gaseous MoH4, name: molybdenum tetrahydride by ωB97M-V//ωB97X-D3(BJ) => ground state multiplicity M 3
gaseous acac⁺, rearranged, cation of: the neutral radical of the acetylacetonato ligand by ωB97M-V//ωB97X-D3(BJ) => ground state multiplicity M 1
gaseous MnOBr2⁺, rearranged, cation of: dibromooxomanganese by ωB97M-V//ωB97X-D3(BJ) => ground state multiplicity M 5
gaseous AsS, name: arsenic monosulfide by ωB97M-V//ωB97X-D3(BJ) => ground state multiplicity M 2
gaseous TaFCl⁺, cation of: chlorofluorotantalum by ωB97M-V//ωB97X-D3(BJ) => ground state multiplicity M 3
gaseous RuH2(CO)⁺, rearranged, cation of: carbonyldihydridoruthenium by ωB97M-V//ωB97X-D3(BJ) (remark: a ground state's spin is unsure) => ground state multiplicity M 2
gaseous Zr(MeCp)2⁻, anion of: bis(methylcyclopentadienyl)zirconium by ωB97M-V//ωB97X-D3(BJ) => ground state multiplicity M 4
gaseous Re(NMe2), name: (dimethylamido)rhenium by ωB97M-V//ωB97X-D3(BJ) => ground state multiplicity M 5
gaseous Zr(NMe2)2⁻, anion of: bis(dimethylamido)zirconium by ωB97M-V//ωB97X-D3(BJ) => ground state multiplicity M 2
gaseous AlMeEt⁻, anion of: ethyl(methyl)aluminium by ωB97M-V//ωB97X-D3(BJ) => ground state multiplicity M 1
gaseous MoCl4(OiPr)⁻, anion of: tetrachloro(isopropoxo)molybdenum by ωB97M-V//ωB97X-D3(BJ) => ground state multiplicity M 3
gaseous FeF(CO)⁺, cation of: carbonylfluoroiron by ωB97M-V//ωB97X-D3(BJ) => ground state multiplicity M 5
gaseous ZnCl by ωB97M-V//ωB97X-D3(BJ) => multiplicity of the most stable spin state 2
gaseous AlCl(NMe2)⁺, cation of: chloro(dimethylamido)aluminium by ωB97M-V//ωB97X-D3(BJ) => ground state multiplicity M 1
gaseous Ru(O2CH)2⁻, anion of: bis(formato)ruthenium by ωB97M-V//ωB97X-D3(BJ) (remark: a ground state's spin is unsure) => ground state multiplicity M 2
gaseous RhO(OH)2⁻, anion of: dihydroxooxorhodium by ωB97M-V//ωB97X-D3(BJ) (remark: a ground state's spin is unsure) => ground state multiplicity M 1
gaseous Ni(acac)⁺, cation of: (acetylacetonato)nickel by ωB97M-V//ωB97X-D3(BJ) => ground state multiplicity M 3
gaseous Rh(NO), name: nitrosylrhodium by ωB97M-V//ωB97X-D3(BJ) => ground state multiplicity M 1
gaseous Sn(OEt)⁻, anion of: ethoxotin by ωB97M-V//ωB97X-D3(BJ) => ground state multiplicity M 3
gaseous AlHI⁻, anion of: hydridoiodoaluminium by ωB97M-V//ωB97X-D3(BJ) => ground state multiplicity M 1
gaseous PtCl3 by ωB97M-V//PBE0-D3(BJ) => electronic ground-state spin multiplicity 2
gaseous Sb(NMe2) by ωB97M-V//PBE0-D3(BJ) (remark: a ground state's spin is unsure) => electronic ground-state spin multiplicity 3
gaseous HfMe by ωB97M-V//PBE0-D3(BJ) (remark: spin-orbit coupling is treated only roughly) => electronic ground-state spin multiplicity 2
gaseous TaHF3⁻, anion of: trifluorohydridotantalum by ωB97M-V//ωB97X-D3(BJ) => ground state multiplicity M 1
gaseous O2CH⁺, rearranged, cation of: the neutral radical of the formato ligand by ωB97M-V//ωB97X-D3(BJ) => ground state multiplicity M 1
gaseous W(NEtMe)5 by ωB97M-V//PBE0-D3(BJ) => electronic ground-state spin multiplicity 2
gaseous CoS⁺, cation of: cobalt monosulfide by ωB97M-V//ωB97X-D3(BJ) => ground state multiplicity M 5
gaseous Pb(OiPr)2 by ωB97M-V//PBE0-D3(BJ) => electronic ground-state spin multiplicity 1
gaseous AsEt⁺, cation of: ethylarsenic by ωB97M-V//ωB97X-D3(BJ) => ground state multiplicity M 2
gaseous TiF3 by ωB97M-V//ωB97X-D3(BJ) => multiplicity of the most stable spin state 2
gaseous IrCl2(NH2)⁻, anion of: amidodichloroiridium by ωB97M-V//ωB97X-D3(BJ) => ground state multiplicity M 2
gaseous GaH2(NH3)⁻, in loosely held pieces, anion of: amminedihydridogallium by ωB97M-V//ωB97X-D3(BJ) => ground state multiplicity M 1